otherwise H-covered Si(110), reaction SiCl3* + H* → SiCl2* + HCl(g) (elimination from an adsorbed fragment; the group's Cl leaves with the other site's H, and its Si atom bonds to that site) at two bonded surface atoms (Si-SiCl3 and Si-H), 1.25 nm² cell by r2SCAN+rVV10 → change in the cell's outward dipole (at the transition state, from the surface before the step) -0.30 e Å, Hirshfeld charge of the reacting H atom (at the transition state) -0.03 e, Hirshfeld charge of the reacting Cl atom (at the transition state) -0.26 e, change in the cell's outward dipole (after the step, with any gaseous product gone, from the surface before the step) 0.04 e Å
a-SiO2 surface with OH coverage of 4.1 nm⁻², etch step (*O)2SiF2 + CF4(g) → (*O)SiF3 + *OCF3 (CF4 breaking the Si-O back bond; once the site has reacted with 1 HF), Si site with initial bond lengths Si-F 1.57, 1.58 Å and Si-O 1.60, 1.61 Å, breaking the 1.61 Å bond, 1.45 nm² cell by r2SCAN+rVV10 (remark: one patch of a glass that a learned potential made; one site of one small amorphous model; the surface is metastable, as it has a lower form) → change in the cell's outward dipole (with the products adsorbed, from the surface before the step) 0.03 e Å